Calculations on a (11-2) slab of FeCo4Al (space group C2/m, No. 12) with r2SCAN meta-GGA yield a work function of 4.8 eV.

With r2SCAN meta-GGA, we obtain for a (0001) slab of TiV2C2 (space group R-3m, No. 166) a work function of 4.7 eV.

Experimentally, NiSi2 (Fm-3m) has a work function of 5.03 eV. Calculations on the (331) surface of NiSi2 (space group Fm-3m) (no spin) with GGA-PBEsol yield a work function of 4.8 eV.

Calculations on the (001) surface of Ba2LaRh (space group P4/nmm) with r2SCAN+rVV10 yield a work function of 2.6 eV.

Calculations on the (311) surface of C15 ZrCo2 (space group Fd-3m) with r2SCAN meta-GGA yield a work function of 4.1 eV.

With r2SCAN meta-GGA, we obtain for a (101) slab of Ag3Cd2 (space group C2/m, No. 12) a work function of 3.8 eV.

With r2SCAN+rVV10, we obtain for a (010) slab of Y2Se5 (space group Cmcm, No. 63) a work function of 5.6 eV.

With r2SCAN+rVV10, we obtain for the (102) surface of Fe5GeB2 (space group I4/mcm) a work function of 4.7 eV.

Calculations on a (10-2) slab of GeSb3Te6 (space group P21/m, No. 11) with r2SCAN+rVV10 yield a work function of 4.8 eV.

With r2SCAN meta-GGA, we obtain for a (110) slab of Zr4Al5 (space group I4/mmm, No. 139) a work function of 4.2 eV.

Calculations on a (213) slab of CaAg2Si2 (space group I4/mmm, No. 139) with r2SCAN meta-GGA yield a work function of 3.9 eV.

With r2SCAN meta-GGA, we obtain for a (110) slab of Sc2IrGa (space group P4/mmm, No. 123) a work function of 4.0 eV.

Calculations on a (103) slab of In4PbBi3 (space group I4/mcm, No. 140) with r2SCAN+rVV10 yield a work function of 4.1 eV.

With r2SCAN meta-GGA, we obtain for a (001) slab of Mn2Pd9Sb (space group P4/mmm, No. 123) a work function of 4.4 eV.

With r2SCAN meta-GGA, we obtain for a (21-31) slab of AuPb (space group P63/mmc, No. 194) a work function of 4.0 eV.

Calculations on a (112) slab of Ho2ZnSb4 (space group P-4m2, No. 115) with r2SCAN meta-GGA yield a work function of 4.5 eV.

With r2SCAN meta-GGA, we obtain for a (112) slab of Sc2NiIn8 (space group P4/mmm, No. 123) (no spin) a work function of 4.1 eV.

Calculations on a (010) slab of HfTi2Sn (space group Cmcm, No. 63) with r2SCAN meta-GGA yield a work function of 4.4 eV.

With r2SCAN meta-GGA, we obtain for a (01-15) slab of Ca3Rh7B2 (space group R-3m, No. 166) a work function of 3.5 eV.

Calculations on the (101) surface of NbSi (space group Cmcm) with r2SCAN meta-GGA yield a work function of 4.4 eV.

With r2SCAN meta-GGA, we obtain for a (100) slab of ScNi4Sn (space group F-43m, No. 216) (no spin) a work function of 3.7 eV.

With r2SCAN meta-GGA, we obtain for the (001) surface of Pd5AlSb (space group P4/mmm) a work function of 4.9 eV.

Calculations on a (20-21) slab of YbMg2Bi2 (space group P-3m1, No. 164) with r2SCAN meta-GGA yield a work function of 3.7 eV.

Calculations on a (221) slab of Fe3Ir5 (space group Cmmm, No. 65) with r2SCAN meta-GGA yield a work function of 5.1 eV.

Calculations on a (101) slab of CoPtSn4 (space group P4/mmm, No. 123) (no spin) with r2SCAN meta-GGA yield a work function of 4.4 eV.

With r2SCAN meta-GGA, we obtain for a (10-10) slab of ScSe (space group P63/mmc, No. 194) a work function of 3.6 eV.

With r2SCAN meta-GGA, we obtain for a (110) slab of Hf4CN (space group I41md, No. 109) a work function of 4.4 eV.

With r2SCAN+rVV10, we obtain for a (111) slab of LaCu2Sb2 (space group P4/nmm, No. 129) a work function of 3.8 eV.

With r2SCAN meta-GGA, we obtain for a (001) slab of MgIrBr6 (space group C2, No. 5) a work function of 6.7 eV.

Calculations on a (201) slab of Sc4AsTe3 (space group Cmmm, No. 65) with r2SCAN meta-GGA yield a work function of 3.4 eV.

With r2SCAN+rVV10, we obtain for a (0001) slab of Bi2Se (space group P-3m1, No. 164) a work function of 4.6 eV.

With r2SCAN meta-GGA, we obtain for the (20-21) surface of Fe3AlSi2 (space group P6/mmm) a work function of 4.5 eV.